Within DFT-r2SCAN, the (100) surface of LiIr4Al3 (I4/mmm) (remark: on (100), O next to Ir and Li, H to Ir) is found to have an activation barrier E$_{a}$ for H$_{2}$O(ads) dissociation calculated with the r2SCAN functional of 0.37 eV and an E$_{TS}$ for H$_{2}$O dissociation in r2SCAN of -0.211 eV.

Within DFT-r2SCAN, rock-salt hafnium carbide(100) surface (remark: on (100), O next to Hf, H to C and Hf) is found to have an activation barrier E$_{a}$ for H$_{2}$O(ads) dissociation calculated with the r2SCAN functional of 0.30 eV and an E$_{TS}$ for H$_{2}$O dissociation in r2SCAN of -0.406 eV.

The (10-10) surface of Rh6In3Sn2B2 (P-62m) was studied in DFT-r2SCAN (remark: on (10−10), nearest to In and Rh), where its activation barrier E$_{a}$ for H$_{2}$O(ads) dissociation calculated with the r2SCAN functional equals 0.69 eV, its r2SCAN E$_{act}$ for surface dissociation of H$_{2}$O (gas-phase initial state) equals 0.31 eV, its DFT-r2SCAN energy of side-by-side H$_{2}$O dissociation products equals -0.80 eV and its E$_{TS}$ for H$_{2}$O dissociation in r2SCAN equals 0.309 eV.

Within DFT-r2SCAN, the (110) surface of Sc2CoIn (P4/mmm) (remark: on (110), O next to Sc, H to Co) is found to have an activation barrier E$_{a}$ for H$_{2}$O(ads) dissociation calculated with the r2SCAN functional of 0.20 eV and an E$_{TS}$ for H$_{2}$O dissociation in r2SCAN of -0.664 eV.

Mn$_{2}$Ga$_{3}$(121) surface (P4/m) was studied in DFT-r2SCAN (remark: on (121), next to Mn), where its activation barrier E$_{a}$ for H$_{2}$O(ads) dissociation calculated with the r2SCAN functional equals 1.05 eV, its r2SCAN E$_{act}$ for surface dissociation of H$_{2}$O (gas-phase initial state) equals 0.61 eV and its E$_{TS}$ for H$_{2}$O dissociation in r2SCAN equals 0.612 eV.

Within DFT-r2SCAN, the (210) surface of HfCuGe (Pnma) (remark: on (210), O next to Hf, H to Ge and Hf) is found to have an activation barrier E$_{a}$ for H$_{2}$O(ads) dissociation calculated with the r2SCAN functional of 0.60 eV and an E$_{TS}$ for H$_{2}$O dissociation in r2SCAN of -0.587 eV.

Pd$_{13}$B$_{2}$(103) surface (P$\bar{1}$) was studied in DFT-r2SCAN (remark: on (103), next to Pd), where its activation barrier E$_{a}$ for H$_{2}$O(ads) dissociation calculated with the r2SCAN functional equals 0.90 eV, its r2SCAN E$_{act}$ for surface dissociation of H$_{2}$O (gas-phase initial state) equals 0.33 eV, its DFT-r2SCAN energy of side-by-side H$_{2}$O dissociation products equals -0.29 eV and its E$_{TS}$ for H$_{2}$O dissociation in r2SCAN equals 0.335 eV.

Within DFT-r2SCAN, MoCo(0001) surface (R$\bar{3}$m) (remark: on the Mo side of (0001), next to Mo) is found to have an activation barrier E$_{a}$ for H$_{2}$O(ads) dissociation calculated with the r2SCAN functional of 0.43 eV, a DFT-r2SCAN energy of side-by-side H$_{2}$O dissociation products of -2.34 eV and an E$_{TS}$ for H$_{2}$O dissociation in r2SCAN of -0.471 eV.

TiOsGe(110) surface (Ima2) was studied in DFT-r2SCAN (remark: on the Ti2Os side of (110), next to Ti), where its activation barrier E$_{a}$ for H$_{2}$O(ads) dissociation calculated with the r2SCAN functional equals 0.07 eV and its E$_{TS}$ for H$_{2}$O dissociation in r2SCAN equals -1.006 eV.

Within DFT-r2SCAN, Nb$_{2}$OsB$_{2}$(101) surface (P4/mnc) (remark: on (101), O next to Nb, H to Nb and Os) is found to have an activation barrier E$_{a}$ for H$_{2}$O(ads) dissociation calculated with the r2SCAN functional of 0.37 eV, a DFT-r2SCAN energy of side-by-side H$_{2}$O dissociation products of -1.99 eV and an E$_{TS}$ for H$_{2}$O dissociation in r2SCAN of -0.64 eV.

Within DFT-r2SCAN, the (100) surface of Mn5Ga6 (C2/m) (remark: on (100), next to Mn) is found to have an activation barrier E$_{a}$ for H$_{2}$O(ads) dissociation calculated with the r2SCAN functional of 1.11 eV, a r2SCAN E$_{act}$ for surface dissociation of H$_{2}$O (gas-phase initial state) of 0.69 eV and an E$_{TS}$ for H$_{2}$O dissociation in r2SCAN of 0.689 eV.

Within DFT-r2SCAN, Hf$_{2}$TiN(10$\bar{1}$0) surface (P6$_{3}$/mmc) (remark: on (10−10), O next to Ti, H to Hf and Ti) is found to have an activation barrier E$_{a}$ for H$_{2}$O(ads) dissociation calculated with the r2SCAN functional of 0.20 eV and an E$_{TS}$ for H$_{2}$O dissociation in r2SCAN of -0.912 eV.

Within DFT-r2SCAN, FeNi$_{4}$Pt$_{4}$(301) surface (I4/mmm) (remark: on (301), O next to Fe and Ni, H to Pt) is found to have an activation barrier E$_{a}$ for H$_{2}$O(ads) dissociation calculated with the r2SCAN functional of 0.72 eV, a r2SCAN E$_{act}$ for surface dissociation of H$_{2}$O (gas-phase initial state) of 0.11 eV and an E$_{TS}$ for H$_{2}$O dissociation in r2SCAN of 0.115 eV.

Within DFT-r2SCAN, the (210) surface of Ni2Si (Pnma) (remark: on (210), O next to Si, H to Ni) is found to have an activation barrier E$_{a}$ for H$_{2}$O(ads) dissociation calculated with the r2SCAN functional of 0.72 eV, a r2SCAN E$_{act}$ for surface dissociation of H$_{2}$O (gas-phase initial state) of 0.29 eV, a DFT-r2SCAN energy of side-by-side H$_{2}$O dissociation products of -1.31 eV and an E$_{TS}$ for H$_{2}$O dissociation in r2SCAN of 0.286 eV.

Na$_{3}$SnSb$_{3}$(001) surface (Cm) was studied in DFT-r2SCAN (remark: on the second side of (001), O next to Na, H to Na and Sb), where its activation barrier E$_{a}$ for H$_{2}$O(ads) dissociation calculated with the r2SCAN functional equals 0.68 eV and its E$_{TS}$ for H$_{2}$O dissociation in r2SCAN equals -0.026 eV.

CuPt-ordered GaAlAs$_{2}$(11$\bar{2}$0) surface was studied in DFT-r2SCAN (remark: on (11−20), O next to Al, H to As), where its activation barrier E$_{a}$ for H$_{2}$O(ads) dissociation calculated with the r2SCAN functional equals 0.62 eV, its E$_{TS}$ for H$_{2}$O dissociation in r2SCAN equals -0.7 eV and its DFT-r2SCAN energy of side-by-side H$_{2}$O dissociation products equals -1.42 eV.